Simulation summary

| Compound | Space group | System | Theory | Result | experimental value |
|---|---|---|---|---|---|
| AgIn₈ intermetallic | I4/mmm | - | r2SCAN | lattice parameter a 9.926 Å; length of lattice vector c 4.561 Å; mass per unit volume 7.586 g/cm³; mean nearest-neighbor separation 3.202 Å; shortest bond length from In to its first coordination sphere 3.171 Å; longest In–X distance (X = first-shell neighbor) 3.438 Å | - |
| NaB₆C | Amm2 | (001) in-plane biaxial strain of +3% | HSE06 | lattice parameter a 4.877 Å; unit-cell edge length b 9.760 Å; length of lattice vector c 5.646 Å; mass per unit volume 2.469 g/cm³; mean nearest-neighbor separation 1.764 Å; shortest bond length from B to its first coordination sphere 1.596 Å | - |
| cesium zinc phosphide (CsZnP) | P6̄m2 | -2.4% [11̄00] uniaxial strain | HSE06 | lattice parameter a 4.062 Å; length of lattice vector c 5.837 Å; mass per unit volume 4.494 g/cm³; mean nearest-neighbor separation 2.806 Å; shortest bond length from Cs to its first coordination sphere 3.727 Å; longest Cs–X distance (X = first-shell neighbor) 4.159 Å | - |
| beta-SnSe | Cmcm | +2% uniaxial strain along [001] | r2SCAN+rVV10 | lattice parameter a 4.210 Å; unit-cell edge length b 11.80 Å; length of lattice vector c 4.318 Å; mass per unit volume 6.123 g/cm³; mean nearest-neighbor separation 2.702 Å; shortest bond length from Se to its first coordination sphere 2.702 Å | unstrained SnSe (Pnma): density 6.179 g/cm³ |
| BaVAs₂O₈ | C2/m | (001) in-plane biaxial strain of +1% | r2SCAN | lattice parameter a 8.291 Å; unit-cell edge length b 5.499 Å; length of lattice vector c 7.732 Å; mass per unit volume 4.407 g/cm³; mean nearest-neighbor separation 1.797 Å; shortest bond length from V to its first coordination sphere 1.867 Å | - |
| α-Ta₂C | - | - | r2SCAN | lattice parameter a 3.114 Å; length of lattice vector c 4.945 Å; mass per unit volume 14.95 g/cm³; mean nearest-neighbor separation 2.192 Å | a = 3.1, c = 4.94 Å (CdI2 type (C6)), density 15.1 g/cm³ (298 K) |
| GdAu4In6 | Fddd | - | PBE+U | lattice parameter a 8.839 Å; unit-cell edge length b 9.538 Å; length of lattice vector c 25.04 Å | - |
| MoReSe4 | - | sheet, +0.5% uniaxial strain along a shortest lattice vector | r2SCAN | lattice parameter a 3.278 Å; unit-cell edge length b 5.792 Å; mean nearest-neighbor separation 2.510 Å; separation of the outermost nuclei along the surface normal 3.494 Å; shortest bond length from Se to its first coordination sphere 2.489 Å; longest Se–X distance (X = first-shell neighbor) 2.595 Å | - |
| Zr₆CN₄O | C2 | (001) in-plane biaxial strain of +1.5% | r2SCAN | lattice parameter a 5.727 Å; unit-cell edge length b 9.939 Å; length of lattice vector c 5.604 Å; mass per unit volume 6.987 g/cm³; mean nearest-neighbor separation 2.264 Å; shortest bond length from C to its first coordination sphere 2.243 Å | - |
| Ca2Cd3Cu2 | C2/m | +1.6% biaxial strain in the (001) plane | r2SCAN | lattice parameter a 10.41 Å; unit-cell edge length b 4.428 Å; length of lattice vector c 7.411 Å; mass per unit volume 5.845 g/cm³; mean nearest-neighbor separation 2.782 Å; shortest bond length from Cd to its first coordination sphere 2.687 Å | - |
| ordered Hf₀.₇₅Zr₀.₂₅Se₀.₇₅Te₁.₂₅ | P3m1 | under 3 GPa | r2SCAN+D3(BJ) | lattice parameter a 3.816 Å; length of lattice vector c 25.14 Å; mass per unit volume 7.863 g/cm³; mean nearest-neighbor separation 2.752 Å; shortest bond length from Te to its first coordination sphere 2.837 Å; longest Te–X distance (X = first-shell neighbor) 2.885 Å | - |
| ordered Hf₀.₅Zr₀.₅PtPd₂ | P4/mmm | - | r2SCAN | lattice parameter a 5.626 Å; length of lattice vector c 4.037 Å; mass per unit volume 14.11 g/cm³; mean nearest-neighbor separation 2.807 Å | - |